Calculated properties

At the DFT-r2SCAN level, In5B2AsSb6 (space group R3m) shows a ρ of 5.677 g/cm³, a mean nearest-neighbour (NN) spacing of 2.568 Å, a cell length a of 4.332 Å, a length of lattice vector c of 75.64 Å and a ⟨d⟩ from the B site to its 4 NNs of 2.485 Å. According to HISS, Pd7Cd (space group Fm-3m) (under uniaxial strain of -2.4% in the [110] direction) has a calculated energy gap of 0.00 eV. At the DFT-HSE06 level, AcRhH6 (space group R-3m) (-3% biaxial strain in the (0001) plane, other dimensions held) (remark: without LO-TO splitting) shows a highest phonon wavenumber at q = 0 (without LO–TO splitting) of 2039 cm^-1. At the vdW-DF2 level, Ag2Bi2O2SSe (space group P4mm) (remark: doubtful) shows an orientationally averaged effective hole mass (harmonic average) of 0.675 m_e.